First-principles data

NbSi2 (P6222), free-standing 1.13 nm thick (10-11) film, 29 atomic layers, both faces Si-terminated and cut 0.67 Å above the next Si layer
functional: PBEsol on rescaled r²SCAN geometries
remark: this method missed its lab check on elements' work functions; partly reconstructed from the ideal cut
work function: 4.95 eV

Ni2Al3 (P-3m1), free-standing 0.8 nm thick (11-20) film, 4 atomic layers
functional: RPBE on rescaled r²SCAN geometries
remark: this method missed its lab check on elements' work functions
work function: 4.54 eV